First-principles data

FeMn₂Co₃Pt₄ (space group No. 38) | PET-OMat-S (machine-learned potential) (remark: doubtful: the cell and its end members may not have kept one structure) | mixing energy relative to FeCo₅Pt₄ and FeMn₅Pt₄ in the Amm2 structure: -29.64 meV atom⁻¹